Formula	Symmetry	Functional	Volume [Å³/atom]
BaCa2Al	P4/mmm	HSE06	39
chalcopyrite MgGeP2	-	r2SCAN	22